Q: What does PBEsol ΔSCF on r²SCAN+rVV10 geometries give for a surface Zr atom (bonded to 6 O; 1.1 Å below the surface's top heavy atom; one of 4 alike) of pristine (001) facet of m-ZrO2 (remark: its lab check passed, but had no case like this; the surface is metastable, as it has a lower form; less sure for a transition metal in a compound)?
A: The core-level Zr 3d5/2 binding-energy shift (relative to the substrate's own line) is -0.12 eV.

Task: estimate the HSE06 ΔSCF on r²SCAN+rVV10 geometries result for a Zr atom (in C11H24N3Zr; bonded to 3 N and 5 C, and to O of the surface) of reacted ZrCp(NMe2)3 (turned into C11H24N3Zr (with H from the slab, on O)) on α-cristobalite SiO2(101) with 4.9 single silanols per nm² (coverage 0.61 per nm²) (remark: not checked against measurements; other products may be lower; less sure for a transition metal in a compound).
Answer: core-level Zr 3d5/2 binding-energy shift (relative to Zr bonded to 3 N and 5 C in gaseous ZrCp(NMe2)3) 1.01 eV